Computed values

Q: What does HSE06 hybrid DFT give for FeCo10Ni in Pmm2 (P = 15 GPa)?
A: The net moment is 1.85 μB/atom.